Computed values

O vacancy filled by one H in amorphous In-Ga-Zn oxide, In:Ga:Zn atomic ratio 10:1:1, q = -1, H bound to Ga (1.63 Å), In (2.19 Å) and In (2.40 Å), with its nearest O at 2.59 Å; DFT (r2SCAN) (remark: a learned potential made the glass; this method's wavenumbers just missed their lab check); highest-frequency H vibrational mode (harmonic): 1644 1/cm; QTAIM charge of H: -0.50 e
single H substituting for one O in amorphous In–Zn oxide of composition In:Zn = 1:2, -1 charge state, H–Zn bond lengths 1.60 Å and 1.69 Å, shortest H···O distance 2.65 Å; DFT (r2SCAN) (remark: a learned potential made the glass; this method's wavenumbers just missed their lab check); highest-frequency H vibrational mode (harmonic): 1667 1/cm; QTAIM charge of H: -0.45 e
an O vacancy holding one H in amorphous In-Ga-Sn oxide (In:Ga:Sn = 4:1:1), charge -1, with H bonded to In at 1.83 Å, In at 1.89 Å, and 2.27 Å from the nearest O; DFT (r2SCAN) (remark: a learned potential made the glass; this method's wavenumbers just missed their lab check); highest-frequency H vibrational mode (harmonic): 1576 1/cm; QTAIM charge of H: -0.41 e
H interstitial defect in a low-density amorphous InGaZnO4 network (5.24 g cm⁻³), one H–Zn bond (1.73 Å) and one H–Ga bond (1.83 Å), first O neighbour of H at 2.62 Å, defect in the -1 charge state; DFT (r2SCAN) (remark: a learned potential made the glass; this method's wavenumbers just missed their lab check); highest-frequency H vibrational mode (harmonic): 1406 1/cm; QTAIM charge of H: -0.48 e